Simulation summary

1. the aqueous cleavage of the Si-H bond of Si(OSiH3)3-H (a cluster model of silicon's native oxide) by HO2⁻ (keeping its O-O bond), 3 further explicit waters, etchant at 1 mol/L, associative path: r²SCAN-D4/SMD//B3LYP-D4 (remark: this method missed its lab check; the change with temperature is unreliable) lg(k/s⁻¹) per bond from Eyring theory at 80 °C and c(etchant) = 1 mol/L 6.0
2. gaseous AlCl2(SMe)⁻, doublet, anion of: dichloro(methanethiolato)aluminium: ωB97X-D3(BJ) Hirshfeld spin population on the methanethiolato ligand 0.12